DFT results

## ScSb$_{3}$Se$_{2}$Te$_{4}$ in Pm
HSE06+D3(BJ) results
direction-averaged hole mass m$_{h}$ (harmonic mean): 0.148 m0

## ZnSiO$_{3}$ in R-3c
DFT (PBEsol) results
direction-averaged hole mass m$_{h}$ (harmonic mean): 1.665 m0
G$_{VRH}$: 41.51 GPa
VRH Young's modulus: 112.2 GPa
c$_{11}$: 250.6 GPa
c$_{12}$: 133.5 GPa

## Li2Ga2SeTe3 in C2
r2SCAN+D3(BJ)+SOC results
direction-averaged hole mass m$_{h}$ (harmonic mean): 0.357 m0

## Cd$_{2}$AgGaTe$_{4}$ in I-42m
DFT-LDA results
direction-averaged hole mass m$_{h}$ (harmonic mean): 0.118 m0